Calculated properties

CdSn5Te6 (cadmium tin telluride) in C2/m, No. 12, neutral Cd_i defect, 36 atoms per supercell, pure elements as reference by GAM (remark: doubtful: it includes the strain energy of another functional's geometry) => defect formation energy 2.2 eV
MgVO3 (magnesium vanadium oxide) in Cmcm, No. 63 by optB88-vdW+U => highest spin magnetic moment among all atomic sites 1.026 μB
BiSbO3 in P2_1, No. 4 by r2SCAN (remark: doubtful) => electron effective mass 0.68 m₀
Sr2PtAuN (strontium platinum gold nitride) in P4/mmm, No. 123, neutral Va_Au defect, 30 atoms per supercell, pure elements as reference by LAK (remark: doubtful: it includes the strain energy of another functional's geometry) => defect formation energy 1.5 eV
Ta2TeSe2 in Pm, No. 6 by PET-OMat-S (machine-learned potential) => formation enthalpy -0.6 eV per atom
ordered WVS2.5Te1.5 in P3m1, No. 156, Nb_W defect (next to 6 Te), 1/6 substitution by r2SCAN+rVV10 => near-Fermi-level density of states (DOS, window half-width ≈ 0.4 eV) 0.360 states/eV per atom, spin polarization near the Fermi level -4.76 %, total magnetization of the cell 5.864 μB, highest spin magnetic moment among all atomic sites 1.105 μB
Au-Ni-Sn compound Au2Ni3Sn2 in R-3m, No. 166, neutral Va_Ni defect (14-fold site), 28 atoms per supercell, pure elements as reference by PET-OMat-S (machine-learned potential) => defect formation energy 0.2 eV
Ag-Al compound Ag2Al in P2_1/m, No. 11, (010)-oriented surface, 7.5 Å thick film by LDA => work function 4.5 eV